First-principles data

We ran r²SCAN molecular dynamics on the recoil ejection of CuO from the surface of (111)-oriented copper with 6.1 × 10¹⁴ oxygen atoms/cm² added to its bare surface (kick along the outward normal to the group CuO as a whole with ligands that it shared with its neighbours, which has 9 Cu-Cu and 2 O-Cu bonds to the surface and whose Cu lies 1.13 Å below the highest atom, 0.66 nm² cell at 0 K, one trajectory after a recoil of 7.654 eV) and found that its peak restoring force on the CuO group is 3.43 eV/Å, its upward displacement of the CuO at maximum restoring force is 1.47 angstrom, its ejection angle from the surface normal as the CuO clears the surface is 56 °, its lateral kinetic energy of CuO as it clears the surface is 0.45 eV, its rotational and vibrational kinetic energy of CuO on leaving the surface is 0.06 eV and its slab kinetic energy at the moment of CuO escape is 0.43 eV.